Simulation summary

formula; space group; case; theory; remark; instantaneous local moment √⟨m_z²⟩ from DMFT for the frontier bands [μB]
vanadium dioxide(M1); #14; bands: r2scan, kelvin: 600; r²SCAN+DMFT on the frontier bands at 600 K; -; 1.01
perovskite neodymium chromite; -; -; r²SCAN+DMFT on the frontier bands at 600 K; 4f moments left out; 2.98
Ti₃MgO₆; #206; bands: r2scan, kelvin: 600; r²SCAN+DMFT on the frontier bands at 600 K; -; 0.81
MoSbO₄; #33; bands: r2scan, kelvin: 600; r²SCAN+DMFT on the frontier bands at 600 K; -; 0.97
Cr₂Ca₃O₇; #36; bands: r2scan, kelvin: 600; r²SCAN+DMFT on the frontier bands at 600 K; -; 1.98
AcTiO3; Pnma; u: 3.7, j: 0.41, bands: r2scan, kelvin: 600; r²SCAN+DMFT on the frontier bands at 600 K with U = 3.7 eV and J = 0.41 eV; -; 1
MnLiSBr; #31; bands: r2scan, kelvin: 600; r²SCAN+DMFT on the frontier bands at 600 K; -; 4.97
NbNa₂Se₃; #193; u: 2.4, j: 0.28, bands: r2scan, kelvin: 600; r²SCAN+DMFT on the frontier bands at 600 K with U = 2.4 eV and J = 0.28 eV; -; 1.01
Mo₂Sr₃O₇; #15; bands: r2scan, kelvin: 600; r²SCAN+DMFT on the frontier bands at 600 K; -; 1.67
TaRuLi₂O₆; #7; bands: r2scan, kelvin: 600; r²SCAN+DMFT on the frontier bands at 600 K; -; 2.92